DFT results

| Compound | Space group | Method | Result |
|---|---|---|---|
| La6Pt13Zn4 | Im-3m | r²SCAN | electrons per atom (filled shells, Zn 3d) 10; band centre from the Fermi level (filled shells, Zn 3d) -7.32 eV |
| NiCuGa6 | Cmmm | r²SCAN | electrons per atom (filled shells, Ga 4p) 2.1; band centre from the Fermi level (filled shells, Ga 4p) -3.92 eV |
| PrOs2Si2 | I4/mmm | r²SCAN | electrons per atom (filled shells, Pr 5d) 2.2; band centre from the Fermi level (filled shells, Pr 5d) -2.83 eV; electrons per atom (filled shells, Os 5d) 7.2; band centre from the Fermi level (filled shells, Os 5d) -2.63 eV; electrons per atom (filled shells, Si 3p) 2.8; band centre from the Fermi level (filled shells, Si 3p) -3.78 eV |
| Pd3Pb2Se2 | R-3m | r²SCAN | electrons per atom (filled shells, Pd 4d) 9.2; band centre from the Fermi level (filled shells, Pd 4d) -2.88 eV; electrons per atom (filled shells, Pb 6s) 1.8; band centre from the Fermi level (filled shells, Pb 6s) -8.19 eV; electrons per atom (filled shells, Pb 6p) 1.9; band centre from the Fermi level (filled shells, Pb 6p) -3.31 eV |